Computed values

Within r²SCAN, BiCo6La12 (space group #204) is found to have a Curie-Weiss temperature θCW of 124 K. Within r²SCAN, GeIrO4 (space group #65) is found to have a Curie-Weiss temperature θCW of -1.1 K. Ni2CoW (space group #119) was studied in r²SCAN, where its Curie-Weiss temperature θCW equals -225 K. Within r2SCAN+U, Mg3EuGe3 (space group #63) is found to have a Curie-Weiss temperature θCW of -34 K. GaVHf (space group #139) was studied in r²SCAN (remark: The state that began with all its spins parallel has lost its moments, and lies 44 meV per spin above this order in r2SCAN, which is far less than parallel spins do in the model. So its spins don't follow the model, and none of these values can be relied on), where its Curie-Weiss temperature θCW equals -874 K. Within r²SCAN, GaGe4V20S40 (space group #82) is found to have a Curie-Weiss temperature θCW of 328 K. Ti2YGe2 (space group #139) was studied in r²SCAN, where its Curie-Weiss temperature θCW equals 241 K. Co2Zr2Mg (space group #71) was studied in r²SCAN, where its Curie-Weiss temperature θCW equals 147 K. Within r²SCAN, Ru4Ba7O15Br2 (space group #166) is found to have a Curie-Weiss temperature θCW of 73 K. LaZr2Co2 (space group I4/mmm) was studied in r²SCAN (remark: The state that began with all its spins parallel has lost its moments, and lies 2.3 meV per spin above this order in r2SCAN, which is far less than parallel spins do in the model. So its spins don't follow the model, and none of these values can be relied on), where its Curie-Weiss temperature θCW equals -24 K. Within r²SCAN, Fe8Ba8O21 (space group #1) is found to have a Curie-Weiss temperature θCW of -794 K. Co3MnN4 (space group I-42m) was studied in r²SCAN, where its Curie-Weiss temperature θCW equals -1190 K. Zn8AuZr3 (space group #160) was studied in r²SCAN, where its Curie-Weiss temperature θCW equals 251 K, its quadratic spin-wave dispersion coefficient equals 450 meV Å² and its exchange stiffness A equals 1.6 pJ/m. Sr16Mn8O29 (space group P1) was studied in r²SCAN, where its Curie-Weiss temperature θCW equals -94 K. CrRb2Br6 (space group #225) was studied in r²SCAN, where its Curie-Weiss temperature θCW equals 31 K. Within r²SCAN, Mo2Mn3Fe (space group P63/mmc) is found to have a Curie-Weiss temperature θCW of -1650 K.